## monoclinic zirconia [P2₁/c], substitutional carbon on the oxygen site neighboring substitutional titanium on the zirconium site, net charge +4, oxygen site of coordination number 3, defect symmetry C1
RPBE at r²SCAN's lattice results
remark: the structure may be metastable in r2SCAN
mean separation of the defect's carbon atom from 2 neighbouring oxygen atoms: 1.291 angstrom

## ordered Hf₀.₅Zr₀.₅O₂ [Pc], substitutional carbon on the oxygen site neighboring substitutional gallium on the hafnium site, C1-symmetry defect of charge +1 at a 4-fold coordinated oxygen site, polar orthorhombic structure with alternating (001) layers of hafnium and zirconium
HSE06 at r²SCAN's lattice results
mean separation of the defect's carbon atom from 2 neighbouring oxygen atoms: 1.462 angstrom